Calculated properties

W2CoB2 (Immm), (100) surface, 9.5 Å film | PBE (remark: doubtful: it includes the strain energy of another functional's geometry) | E_surf: 3.89 J/m²